Crystal; Space group; Theory; Magnetization M [μB per atom]
tetragonal TcFe2P; I-4, no. 82; r²SCAN; 1.1
rhombohedral Sn2Te2S; R-3m, no. 166; rev-vdW-DF2; 0.0
anticotunnite dilithium oxide; -; r²SCAN; 0.0
tetragonal Sr2ReO4; P4/n, no. 85; HSE; 0.0